Formula, Case, Method, Remark, Average length of the stretching bonds [angstrom]
amorphous SiO2 surface carrying 4.1 × 10¹⁴ OH/cm², "band of the N-C stretch of CH3 bonded to N (mixed with the N-C stretch of CH2 bonded to C and N; one mode per cell) at the reacting site before the step O-H* + (O)2Hf(NEtMe)2* → (O)3Hf(NEtMe)* + HNEtMe (earlier: Hf(NEtMe)4 binds at O-H and loses NEtMe as HNEtMe, then the grafted group loses NEtMe as HNEtMe to another O-H), 1.5 nm² per periodic cell", rev-vdW-DF2, "one small patch, and a learned potential made the glass", 1.456